HSE06 predicts that hexagonal TiVO$_2$ [P-6] has a formation enthalpy of -2.3 eV atom⁻¹.
r²SCAN predicts that monoclinic Ba$_3$AlWN$_5$ [P2$_1$/c] has a formation enthalpy of -1.2 eV atom⁻¹.
r²SCAN+rVV10 predicts that monoclinic Y$_3$RuSb$_6$ [P2$_1$] has a formation enthalpy of -0.8 eV atom⁻¹.
r²SCAN+rVV10 gives triclinic Au$_2$(O$_2$)F$_6$ [P-1] a formation enthalpy of -0.9 eV atom⁻¹.
r²SCAN gives Cs2Ba2Te3 [I4/mmm] a formation enthalpy of -1.5 eV atom⁻¹.
r²SCAN gives cubic Cr$_3$Sb [Pm-3n] a formation enthalpy of 0.2 eV atom⁻¹.
r²SCAN predicts that rhombohedral Cu2RhTiO6 [R-3m, #166] has a formation enthalpy of -1.4 eV atom⁻¹.
r²SCAN gives monoclinic Ca$_4$Cu$_2$ZnSn$_5$ [Pm] a formation enthalpy of -0.5 eV atom⁻¹.
r²SCAN gives triclinic YScZrO$_5$ [P-1] a formation enthalpy of -3.8 eV atom⁻¹.
r²SCAN gives triclinic NiAl$_3$O$_4$(OH)$_4$ [P-1] a formation enthalpy of -2.1 eV atom⁻¹.
r²SCAN predicts that tetragonal Ta$_3$Mo$_3$C [P4/nmm] has a formation enthalpy of -0.3 eV atom⁻¹.
r²SCAN+rVV10 gives monoclinic FeScAlCrTe$_6$ [Cm] a formation enthalpy of -0.6 eV atom⁻¹.